compound	space group	functional	density ρ [g/cm^3]	average nearest-neighbour interatomic distance [Å]	length of lattice vector a [Å]	c-axis lattice parameter [Å]	average nearest-neighbor distance at the 13-coordinate Pt site [Å]
tetragonal IrPt2NiGe2	P-4m2	GGA-PBE	14.56	2.441	3.750	6.375	2.925